Computed values

DFT (r2SCAN) predicts that orthorhombic Pb₃HfNb₂O₉ (Cmmm) ((001) biaxial strain, ε = +1%) has a DOS near EF (about ±0.4 eV) of 0.307 states/eV per atom, an elastic strain energy of 2.954 meV per atom and an average in-plane stress (tensile positive) of 3.572 GPa. DFT-PBE predicts that trigonal Pt₄SSe₄Te₃ (P3m1) ((0001) biaxial strain, ε = -1.5%) (remark: doubtful: the average over energy may be far from the value at the Fermi level itself, and can even change the other way) has a DOS near EF (about ±0.4 eV) of 0.332 states/eV per atom. DFT-PBEsol gives monoclinic Pt₆CoNiSi₈ (Cm) ((001) biaxial strain, ε∥ = +3%, ε⊥ = 0) a DOS near EF (about ±0.4 eV) of 0.294 states/eV per atom and an average in-plane stress (tensile positive) of 11.20 GPa. DFT (r2SCAN) gives Zr3WMo2N6 (P3m1) (at 5 GPa) a DOS near EF (about ±0.4 eV) of 0.416 states/eV per atom. r2SCAN+SOC predicts that NbWMo2S8 (Imm2) (+1% biaxial strain in the (010) plane, other dimensions held) has a DOS near EF (about ±0.4 eV) of 0.206 states/eV per atom. DFT (r2SCAN) predicts that trigonal Bi₂Se (P3̄m1) (remark: doubtful) has a DOS near EF (about ±0.4 eV) of 0.447 states/eV per atom. DFT-PBE predicts that orthorhombic Ti₃TaSi₈ (C222) has a DOS near EF (about ±0.4 eV) of 0.284 states/eV per atom. DFT-PBEsol gives orthorhombic Ti₂NbVO₈ (Pmmm) ((100) biaxial strain, ε = +2%) a DOS near EF (about ±0.4 eV) of 0.406 states/eV per atom, a spin polarization P close to the Fermi level of 58.05 %, a maximum spin magnetic moment on a single atom of 1.222 Bohr magnetons, an elastic strain energy of 8.912 meV per atom and an average in-plane stress (tensile positive) of 6.944 GPa. DFT-PBE gives Ti4Nb4C5 (Cm) a DOS near EF (about ±0.4 eV) of 0.473 states/eV per atom. DFT-PBEsol gives monoclinic W₃MoSi₈ (C2/m) (under 5 GPa pressure) a DOS near EF (about ±0.4 eV) of 0.121 states/eV per atom. DFT-PBEsol predicts that monoclinic TiIrO₄ (P2₁/c) has a DOS near EF (about ±0.4 eV) of 0.380 states/eV per atom. DFT-PBEsol gives Ti2CN (Cmmm) (+4.5% shear strain between [100] and [010]) a DOS near EF (about ±0.4 eV) of 0.310 states/eV per atom. GFN1-xTB (tight binding) gives hexagonal W₆CdSiSe₆ (P6̄) a DOS near EF (about ±0.4 eV) of 0.113 states/eV per atom. DFT (r2SCAN) gives orthorhombic Pt₃B (Pnma) (at the lattice parameters of Ni₃B) a DOS near EF (about ±0.4 eV) of 0.362 states/eV per atom. DFT (r2SCAN) predicts that tetragonal LuPtBi (P4/nmm) (remark: doubtful) has a DOS near EF (about ±0.4 eV) of 0.333 states/eV per atom. DFT-PBEsol predicts that orthorhombic MnFeNi₂ (Pmmm) ((001) biaxial strain, ε∥ = +2%, ε⊥ = 0) has a DOS near EF (about ±0.4 eV) of 0.952 states/eV per atom, a maximum spin magnetic moment on a single atom of 2.886 Bohr magnetons, an elastic strain energy of 12.07 meV per atom and an average in-plane stress (tensile positive) of 8.930 GPa. DFT-PBEsol gives trigonal Sn₂Si₄CGe₅ (P3m1) a DOS near EF (about ±0.4 eV) of 0.158 states/eV per atom. DFT-PBE gives monoclinic Hf₂Ti₃NbN₆ (Cm) a DOS near EF (about ±0.4 eV) of 0.371 states/eV per atom. rev-vdW-DF2 predicts that trigonal TaSiCSn (P3m1) has a DOS near EF (about ±0.4 eV) of 0.660 states/eV per atom. DFT-PBEsol gives monoclinic In₄Ga₂N₃As₃ (Cm) a DOS near EF (about ±0.4 eV) of 0.151 states/eV per atom. DFT-PBEsol gives trigonal VSi₂C₂Sn (P3m1) a DOS near EF (about ±0.4 eV) of 0.476 states/eV per atom, a spin polarization P close to the Fermi level of 6.28 % and a maximum spin magnetic moment on a single atom of 1.834 Bohr magnetons. PW91 predicts that orthorhombic HfTa₃Si₄ (Pmma) has a DOS near EF (about ±0.4 eV) of 0.391 states/eV per atom. AM05 predicts that Ni7Ge2Si2 (P3m1) (at 4 GPa) has a DOS near EF (about ±0.4 eV) of 0.504 states/eV per atom. WC predicts that trigonal Hf₃V₃Al₆C₁₀ (P3̄m1) has a DOS near EF (about ±0.4 eV) of 0.230 states/eV per atom. DFT-PBE predicts that orthorhombic BaLaCd₁₀ (Pmmm) has a DOS near EF (about ±0.4 eV) of 0.537 states/eV per atom. DFT-PBE predicts that orthorhombic SrHfRu₂Ge₂ (Pmn2₁) (+2% axial strain in the [010] direction) has a DOS near EF (about ±0.4 eV) of 0.607 states/eV per atom, an elastic strain energy of 1.211 meV per atom and a uniaxial normal stress (compression negative) of 1.160 GPa. PBEsol+SOC gives IrAgCuAl9 (P4mm) a DOS near EF (about ±0.4 eV) of 0.344 states/eV per atom. rVV10 predicts that trigonal MoSn₄S₁₀ (P3̄m1) (remark: doubtful: the average over energy may be far from the value at the Fermi level itself, and can even change the other way) has a DOS near EF (about ±0.4 eV) of 0.231 states/eV per atom. DFT-PBEsol gives ZrTa5C6 (P2/m) (-2% biaxial strain in the (001) plane) a DOS near EF (about ±0.4 eV) of 0.308 states/eV per atom, an elastic strain energy of 18.30 meV per atom and an average in-plane stress (tensile positive) of -13.58 GPa. r2SCAN+D3(BJ) predicts that hexagonal Mg₂PrCu₉ (P6₃/mmc) (remark: doubtful) has a DOS near EF (about ±0.4 eV) of 0.716 states/eV per atom and a spin polarization P close to the Fermi level of -8.70 %. PW91 gives trigonal Cu₆TeSe₅ (P3m1) a DOS near EF (about ±0.4 eV) of 0.357 states/eV per atom. DFT (LDA) gives monoclinic Co₃NiSi₈ (C2/m) a DOS near EF (about ±0.4 eV) of 0.282 states/eV per atom.